We ran r²SCAN+rVV10 on ZrInBi (I4/mmm) and found that its ⟨q<sub>Bader</sub>⟩(Zr) is 0.89 e, its ⟨q<sub>Bader</sub>⟩(In) is -0.16 e and its ⟨q<sub>Bader</sub>⟩(Bi) is -0.73 e.

When Pt<sub>3</sub>Y<sub>5</sub> (No. 193) is calculated with r2SCAN, the ⟨q<sub>Bader</sub>⟩(Y) is 1.49 e and the ⟨q<sub>Bader</sub>⟩(Pt) is -2.40 e.

When Ti<sub>3</sub>HfN<sub>4</sub> (No. 65) is calculated with r2SCAN, the ⟨q<sub>Bader</sub>⟩(Hf) is 2.13 e, the ⟨q<sub>Bader</sub>⟩(Ti) is 1.81 e and the ⟨q<sub>Bader</sub>⟩(N) is -1.89 e.

When Zn<sub>4</sub>CdTe<sub>4</sub>S (No. 44) is calculated with r²SCAN+rVV10, the ⟨q<sub>Bader</sub>⟩(Cd) is 0.77 e, the ⟨q<sub>Bader</sub>⟩(Zn) is 0.64 e, the ⟨q<sub>Bader</sub>⟩(Te) is -0.60 e and the ⟨q<sub>Bader</sub>⟩(S) is -0.94 e.

We ran r²SCAN+rVV10 on C15H13Br3N2O3 (P-1) and found that its ⟨q<sub>Bader</sub>⟩(C) is 0.20 e, its ⟨q<sub>Bader</sub>⟩(H) is 0.20 e, its ⟨q<sub>Bader</sub>⟩(O) is -1.21 e, its ⟨q<sub>Bader</sub>⟩(N) is -0.85 e and its ⟨q<sub>Bader</sub>⟩(Br) is -0.08 e.

When Ga<sub>3</sub>Co<sub>2</sub>Zr (No. 191) is calculated with r2SCAN, the ⟨q<sub>Bader</sub>⟩(Zr) is 1.54 e, the ⟨q<sub>Bader</sub>⟩(Co) is -0.58 e and the ⟨q<sub>Bader</sub>⟩(Ga) is -0.13 e.

We ran r²SCAN+rVV10 on C<sub>8</sub>H<sub>9</sub>N<sub>3</sub>O (No. 2) and found that its ⟨q<sub>Bader</sub>⟩(C) is 0.54 e, its ⟨q<sub>Bader</sub>⟩(H) is 0.08 e, its ⟨q<sub>Bader</sub>⟩(O) is -1.25 e and its ⟨q<sub>Bader</sub>⟩(N) is -1.27 e.

When LiEu<sub>4</sub>C<sub>3</sub>N<sub>6</sub>I<sub>3</sub> (No. 194) is calculated with r2SCAN, the ⟨q<sub>Bader</sub>⟩(Li) is 0.90 e, the ⟨q<sub>Bader</sub>⟩(Eu) is 1.57 e, the ⟨q<sub>Bader</sub>⟩(C) is 1.69 e, the ⟨q<sub>Bader</sub>⟩(N) is -1.63 e and the ⟨q<sub>Bader</sub>⟩(I) is -0.82 e.

We ran r2SCAN on MgGeS<sub>3</sub>O<sub>12</sub> (No. 161) and found that its ⟨q<sub>Bader</sub>⟩(Mg) is 1.80 e, its ⟨q<sub>Bader</sub>⟩(Ge) is 2.71 e, its ⟨q<sub>Bader</sub>⟩(S) is 4.13 e and its ⟨q<sub>Bader</sub>⟩(O) is -1.41 e.

When mitrofanovite Pt<sub>3</sub>Te<sub>4</sub> is calculated with r²SCAN+rVV10, the ⟨q<sub>Bader</sub>⟩(Pt) is -0.40 e and the ⟨q<sub>Bader</sub>⟩(Te) is 0.30 e.

We ran r2SCAN on Al<sub>2</sub>GaCuLa (No. 44) and found that its ⟨q<sub>Bader</sub>⟩(La) is 1.39 e, its ⟨q<sub>Bader</sub>⟩(Cu) is -1.51 e, its ⟨q<sub>Bader</sub>⟩(Ga) is -0.69 e and its ⟨q<sub>Bader</sub>⟩(Al) is 0.41 e.

When ZrCaK<sub>2</sub>Se<sub>4</sub> (No. 10) is calculated with r²SCAN+rVV10, the ⟨q<sub>Bader</sub>⟩(K) is 0.79 e, the ⟨q<sub>Bader</sub>⟩(Ca) is 1.48 e, the ⟨q<sub>Bader</sub>⟩(Zr) is 2.10 e and the ⟨q<sub>Bader</sub>⟩(Se) is -1.29 e.

When In<sub>4</sub>Pd<sub>2</sub>Sc<sub>5</sub> (No. 55) is calculated with r2SCAN, the ⟨q<sub>Bader</sub>⟩(Sc) is 1.46 e, the ⟨q<sub>Bader</sub>⟩(Pd) is -1.65 e and the ⟨q<sub>Bader</sub>⟩(In) is -1.00 e.

We ran r2SCAN on ZrBaSi<sub>2</sub>O<sub>7</sub> (No. 5) and found that its ⟨q<sub>Bader</sub>⟩(Ba) is 1.63 e, its ⟨q<sub>Bader</sub>⟩(Zr) is 2.75 e, its ⟨q<sub>Bader</sub>⟩(Si) is 3.31 e and its ⟨q<sub>Bader</sub>⟩(O) is -1.57 e.

We ran r2SCAN on Al<sub>3</sub>Ir (No. 136) and found that its ⟨q<sub>Bader</sub>⟩(Ir) is -5.10 e and its ⟨q<sub>Bader</sub>⟩(Al) is 1.70 e.

We ran r2SCAN on SnAu<sub>8</sub>Cu<sub>2</sub> (No. 65) and found that its ⟨q<sub>Bader</sub>⟩(Cu) is 0.35 e, its ⟨q<sub>Bader</sub>⟩(Au) is -0.21 e and its ⟨q<sub>Bader</sub>⟩(Sn) is 0.96 e.